## PtMoHf6 (space group I4/mmm)
r2SCAN meta-GGA results
reflectance (450 nm): 54 %
reflectance (550 nm): 51 %
reflectance (633 nm): 50 %
reflectance (650 nm): 51 %

## Ca3Ga2Sn4 (space group C2/m)
r2SCAN meta-GGA results
reflectance (450 nm): 54 %
reflectance (550 nm): 52 %
reflectance (633 nm): 48 %
reflectance (650 nm): 48 %

## Sn4PdLa (space group Cmcm)
r2SCAN meta-GGA results
reflectance (450 nm): 60 %
reflectance (550 nm): 65 %
reflectance (633 nm): 65 %
reflectance (650 nm): 65 %

## Pt6In2H (space group Fm-3m)
r2SCAN meta-GGA results
reflectance (450 nm): 61 %
reflectance (550 nm): 71 %
reflectance (633 nm): 70 %
reflectance (650 nm): 68 %

## Sc3YS4 (space group Cmmm)
r2SCAN meta-GGA results
reflectance (450 nm): 24 %
reflectance (550 nm): 67 %
reflectance (633 nm): 81 %
reflectance (650 nm): 83 %

## Sc6Rh5Pt (space group Cmmm)
r2SCAN meta-GGA results
reflectance (450 nm): 28 %
reflectance (550 nm): 44 %
reflectance (633 nm): 59 %
reflectance (650 nm): 61 %

## SnMgSr2 (space group Fm-3m)
r2SCAN meta-GGA results
reflectance (450 nm): 66 %
reflectance (550 nm): 54 %
reflectance (633 nm): 51 %
reflectance (650 nm): 51 %

## Ga2Zn2MgCa (space group P-3m1)
r2SCAN meta-GGA results
reflectance (450 nm): 65 %
reflectance (550 nm): 59 %
reflectance (633 nm): 58 %
reflectance (650 nm): 58 %